DFT results

Task: estimate the HSE result for N on Al's site in wurtzite AlN (space group P63mc) (charge -1, spin 1/2, about Cs symmetry, nucleus: Al with 4 N at 1.85 to 1.92 Å, 2.98 Å from the atom with the most spin, mean of 2 alike) (remark: the isotropic part lacks core polarization).
Answer: isotropic component of the aluminum-27 hyperfine interaction -4.23 MHz and ²⁷Al dipolar hyperfine coupling b (A_∥ = a_iso + 2b) 0.67 MHz

Task: estimate the CCSD(T)//ωB97X-D3(BJ) result for the gas-phase ion-pair formation e⁻ + GeMeF3 → GeF3⁻ + CH3⁺ + e⁻ (remark: not checked against measurements).
Answer: reaction threshold energy from thermochemistry at 0 K 9.81 eV

Task: estimate the HSE06 on r2SCAN geometries result for an O atom (bonded to 1 In, 2 Ga and 1 Zn; 3.11 Å from the defect) at an O vacancy (charge 0; the missing O was bonded to 2 In and 1 Ga; nearest metals Ga at 1.5 Å, In at 1.8 Å, In at 2.4 Å, Zn at 3.2 Å and Zn at 3.2 Å) in a-InGaZnO4 cooled at a rate of 3 × 10¹² K/s (remark: such values missed their lab check; a learned potential made the glass).
Answer: ¹⁷O C_Q 1.36 MHz

Task: estimate the harmonic transition-state theory on optB88-vdW//rev-vdW-DF2 result for the reaction Si2H6* + Cl* → SiH3SiH2* + HCl* on Si-terminated NiSi2(111) (remark: the same calculation in rev-vdW-DF2 missed its lab check on barriers).
Answer: lg(k_f/s⁻¹) at 200 °C, site-normalised, unit coverages -2.7, lg(k_f/s⁻¹) at 300 °C, site-normalised, unit coverages -0.1, lg(k_f/s⁻¹) at 400 °C, site-normalised, unit coverages 1.8 and log10 of the reverse rate coefficient in s⁻¹ per surface site at 300 °C, for unit coverages of the reacting species 5.1

Task: estimate the GGA-PBEsol result for the Σ9 (114)[1-10] symmetric tilt grain boundary in bcc W (laterally clamped tension normal to the boundary at 0 K, bicrystal with 34 sites, least width 4.5 Å, boundary spacing 13 Å, 520 eV energy cutoff, clean bicrystal length as gauge length, tension counted positive).
Answer: axial stress at an applied strain of 14.25% 35.9 GPa

Q: What does scalar-relativistic PBE0 give for a single gas-phase pair of neutral F and Zn atoms (pair energy minus the sum of the isolated-atom energies, lowest state found) (remark: not checked against measurements)?
A: The V(r = 0.45 Å) is 718.4 eV, the V(r = 0.5 Å) is 517.8 eV, the V(r = 0.6 Å) is 287.1 eV, the V(r = 0.7 Å) is 169.7 eV, the V(r = 0.8 Å) is 103.3 eV and the V(r = 0.9 Å) is 61.64 eV.

Q: What does r²SCAN give for nitrogen substituting for oxygen in amorphous indium gallium oxide with In:Ga = 3:1 (defect of charge 0, nitrogen–indium bonds 2.17, 2.23 and 2.35 Å long) (remark: a learned potential made the glass)?
A: The Bader charge of that N is -1.16 e.

Task: estimate the HSE06 band edges on the r2SCAN+rVV10 line-up result for a short-circuited Al(111)/wurtzite ZnO(0001)/Al(111) capacitor (8 cation planes thick, fcc Al strained to fit the film, single domain) (remark: this method missed its lab check; an electrode reconstructed; an interface reacted; sensitive to the k-mesh; carriers spilled into the film in r2SCAN+rVV10, so barriers and fields reflect a pinned band edge, not the interface).
Answer: Schottky barrier for electrons Φ_Bn (P away from the contact) -0.19 eV, electron Schottky barrier height with polarization pointing toward the interface -0.07 eV, hole injection barrier at the electrode from which the polarization points away 2.74 eV and φ_Bp at the interface where P points from the film into the electrode 2.62 eV

Task: estimate the r2SCAN+rVV10//rev-vdW-DF2 result for the reaction CO2* → CO* + O* on Mo(110) precovered with 7.1 CO per nm² (1.12 nm² cell) (remark: the same calculation in rev-vdW-DF2 missed its lab check on clean surfaces' barriers; any barrier to entering the layer is left out; no saddle, as the path falls straight to the products).
Answer: apparent barrier along the proposed path, referenced to the gas-phase reactant -1.08 eV

Task: estimate the PBE0-D3(BJ)/SMD//B3LYP-D4 result for the aqueous reaction H3PO4 + Ga(OH)2(AsH2)(H2O) → P(O)(OH)2(OGa(OH)2(H2O)) + AsH3 (undissociated molecules at 1 mol/L in pure water, no explicit solvent) (remark: checked against only a few measurements).
Answer: Gibbs free energy change for the reaction at 25 °C -33.2 kJ/mol

Task: estimate the HSE result for one H atom captured in an O vacancy in a-InGaZnO_x (In:Ga:Zn = 10:1:1) (remark: a learned potential made the glass; not checked against measurements; the RPA puts such levels lower in energy; leaves out sites that trap nothing; some of its traps are shallow in r2SCAN, and may ionise in a larger cell).
Answer: σ[ε(+1/-1)], site-to-site 0.35 eV and standard deviation of the (+1/-1) charge transition level over sites, after any downhill hop in each charge state 0.31 eV

Task: estimate the r²SCAN result for V_O–2H complex near the interface of a-Al2O3 on a-InGaZn4O7 (1.9 Å into the a-Al2O3 from interface 1) (remark: one site in one model; a lower structure may be missing; the passivant doesn't stay bonded at the defect; its depth differs with its charge; not checked against measurements).
Answer: binding energy of 2 H relative to free atoms (positive = bound), with the Fermi level at the valence band maximum of amorphous InGaZn4O7 7.44 eV, total detachment energy of 2 H to free atoms, Fermi level at midgap of amorphous InGaZn4O7 6.12 eV and E_b relative to 2 free H atoms (positive if bound), E_F at the CBM of a-InGaZn4O7 4.80 eV

Q: What does transition-state theory on HSE06-D3(BJ)//r2SCAN+rVV10 give for butylamine adsorbed on methylated a-SiO2 representing SiOCH, with surface densities of 2.8 nm⁻² for Si-CH3 and 1.4 nm⁻² for OH (surface cell area 1.45 nm², p = 10 Pa) (remark: not checked against measurements; one patch of a glass that a learned potential made; the slab may have a lower form)?
A: The lg θ_eq for molecular adsorption at 250 °C, with no reactions considered is -3.6.

Q: What does PBE0-D3(BJ) give for the gas-phase reaction ZrCl3(OEt) → ZrCl3(OH) + C2H4?
A: The imaginary frequency of the transition state (absolute value) is 1355 cm^-1, the d_TS(C-H), breaking bond is 1.252 Å, the d_TS(O-C), breaking bond is 2.142 Å and the d_TS(O-H), forming bond is 1.501 Å.

Q: What does r²SCAN give for magnesium replacing niobium (Mg_Nb) in ferroelectric lithium niobate (space group R3c) (remark: this charge state isn't settled)?
A: The shortest Mg–O bond length, q = +3 is 1.87 Å and the Δr(Mg) from the lattice site, q = +3 is 0.63 Å.

Q: What does PBEsol on r2SCAN+rVV10 geometries give for a free-standing fluorite (Fm-3m) CeO2(110) slab with 8 cation layers (zero adsorbate coverage) (remark: not checked against measurements)?
A: The surface energy (mean of both faces) is 1.15 J m-2, the energy relative to the bulk cubic (fluorite, Fm-3m) phase is 375.1 meV per cation and the absolute vacuum-level difference between the two surfaces is 0.00 eV.